Calculated properties

r2SCAN+D3(BJ)-ATM gives chalcopyrite zinc silicon diarsenide a computed band gap of 1.41 eV. In experiments on it, the band gap is 1.7 eV (chalcopyrite, 298 K).